Q: What does r²SCAN give for tetragonal Pd2AuGa2 (P4/mbm)?
A: The Fermi-level DOS projected onto Pd 4d orbitals (per eV per Pd atom) is 0.21, the Fermi-level DOS projected onto Au 5d orbitals (per eV per Au atom) is 0.066, the Fermi-level DOS projected onto Ga 4s orbitals (per eV per Ga atom) is 0.054 and the Fermi-level DOS projected onto Ga 4p orbitals (per eV per Ga atom) is 0.33.

Q: What does r²SCAN give for tetragonal Mg3Ir4Al (P4/mmm)?
A: The Fermi-level DOS including spin-orbit effects is 0.53 per eV per atom and the cohesive energy per atom with spin-orbit coupling (SOC) is 4.79 eV atom⁻¹.

Task: estimate the r2SCAN+rVV10 result for tetragonal SrAs4 (P4_12_12).
Answer: atomic volume 29 Å³/atom

Task: estimate the r²SCAN result for orthorhombic La3Ru2Zn9 (Immm).
Answer: Zn 3d PDOS per atom integrated over occupied states 10 and occupied Zn 3d band center relative to the Fermi level -7.41 eV

Q: What does r²SCAN give for Ba6RhPdAu2 (R3)?
A: The Au 5d PDOS per atom integrated over occupied states is 9.9 and the occupied Au 5d band center relative to the Fermi level is -4.73 eV.

Q: What does r2SCAN+rVV10 give for Li3Ba2HgSb4 (P-4m2)?
A: The Sb 5p PDOS per atom integrated over occupied states is 4.4 and the occupied Sb 5p band center relative to the Fermi level is -2.25 eV.

Q: What does r²SCAN give for hexagonal Sc3CoIn3Ge2 (P-62m)?
A: The calculated band-gap energy is 0.0 eV.

Task: estimate the r²SCAN result for monoclinic K3Ca2TaO6 (C2/m).
Answer: effective mass of electrons at an angle of 5° to [101] 0.70 mₑ, b-axis electron effective mass 0.87 mₑ and effective mass of electrons in the [10−1] direction 1.3 mₑ

Task: estimate the r²SCAN result for LaRh2O5 (Pnma).
Answer: La 5d PDOS per atom integrated over occupied states 1.1, occupied La 5d band center relative to the Fermi level -4.27 eV, La 4f PDOS per atom integrated over occupied states 0.2, occupied La 4f band center relative to the Fermi level -3.04 eV, Rh 4d PDOS per atom integrated over occupied states 7.1 and occupied Rh 4d band center relative to the Fermi level -2.98 eV

Task: estimate the r²SCAN result for tetragonal Ta5NbPt2 (P-4m2).
Answer: Ta 5d PDOS per atom integrated over occupied states 4.0, occupied Ta 5d band center relative to the Fermi level -2.65 eV, Nb 4d PDOS per atom integrated over occupied states 4.3, occupied Nb 4d band center relative to the Fermi level -2.50 eV, Pt 5d PDOS per atom integrated over occupied states 8.7 and occupied Pt 5d band center relative to the Fermi level -4.67 eV

Q: What does r2SCAN+U give for orthorhombic CoRu2O6 (Cmmm)?
A: The atomic volume is 10 Å³/atom.

Q: What does HSE give for monoclinic DyHo2YN4 (P2/m) (remark: 4f levels left out)?
A: The calculated lowest direct bandgap is 0.93 eV.